First-principles data

divanadium nitride in No. 164, with the lattice vectors of Ta₂N | PET-OMat-S (machine-learned potential) | frequency of the lowest Γ-point optical mode (negative values denote imaginary frequencies): 171.3 cm-1
SSe₃Te₂Zn₆ in No. 156 | LDA | heat of formation: -0.59 eV/atom